{"formula": "GaAlSb (Ga content 62.2%)", "sg": "F-43m", "case": "substitutionally disordered alloy", "xc": "r²SCAN+rVV10", "cell volume per atom [Å3/atom]": 28.7}